DFT results

ωB97X-D3(BJ) run on gaseous HfI(NMe2)⁺, doublet, cation of: (dimethylamido)iodohafnium finished: charge on the Hf atom from Hirshfeld population analysis (HPA) = 0.85 e, charge on the I atom from Hirshfeld population analysis (HPA) = 0.04 e, Hirshfeld (stockholder) charge on the dimethylamido moiety = 0.11 e, Hirshfeld spin population on the Hf atom = 0.96, Hirshfeld spin population on the I atom = 0.03, Hirshfeld spin density on the NMe2 ligand = 0.02